Calculated properties

r2SCAN predicts that Ca6Pd2Si [P-62m, no. 189] has a real relative permittivity (n² − k²) at 633 nm of -3.3 and an imaginary relative permittivity (2nk) at 633 nm of 15. r2SCAN gives USi3 (uranium trisilicide) [Pm-3m, no. 221] a real relative permittivity (n² − k²) at 633 nm of -2.1 and an imaginary relative permittivity (2nk) at 633 nm of 26. r2SCAN gives Ta2Zn3Ge [P6_3/mmc, no. 194] a real relative permittivity (n² − k²) at 633 nm of 5.2 and an imaginary relative permittivity (2nk) at 633 nm of 24. r2SCAN predicts that Ca3YAl8 [P3m1, no. 156] has a real relative permittivity (n² − k²) at 633 nm of -1.2 and an imaginary relative permittivity (2nk) at 633 nm of 19. r2SCAN gives Sr5In6 [P-6m2, no. 187] a real relative permittivity (n² − k²) at 633 nm of -5.2 and an imaginary relative permittivity (2nk) at 633 nm of 17. r2SCAN predicts that Ca3Pd7Ga4 [C2/m, no. 12] has a real relative permittivity (n² − k²) at 633 nm of -6.2 and an imaginary relative permittivity (2nk) at 633 nm of 16. r2SCAN gives Ca2Sc4P3O2 [I4/mmm] a real relative permittivity (n² − k²) at 633 nm of 1.8 and an imaginary relative permittivity (2nk) at 633 nm of 4.1. r2SCAN predicts that MgRh6As4 [P-6m2, no. 187] has a real relative permittivity (n² − k²) at 633 nm of 5.1 and an imaginary relative permittivity (2nk) at 633 nm of 17. r2SCAN predicts that Zr2Ni2Sn [P4_2/mnm, no. 136] has a real relative permittivity (n² − k²) at 633 nm of 3.0 and an imaginary relative permittivity (2nk) at 633 nm of 25. r2SCAN predicts that Ti2CuGa [P4/mmm, no. 123] has a real relative permittivity (n² − k²) at 633 nm of 0.20 and an imaginary relative permittivity (2nk) at 633 nm of 16. r2SCAN predicts that ThRe4Si2 [Pnnm] has a real relative permittivity (n² − k²) at 633 nm of 17 and an imaginary relative permittivity (2nk) at 633 nm of 20. r2SCAN predicts that Sc2Rh5B2As [P4/mbm, no. 127] has a real relative permittivity (n² − k²) at 633 nm of 7.3 and an imaginary relative permittivity (2nk) at 633 nm of 21.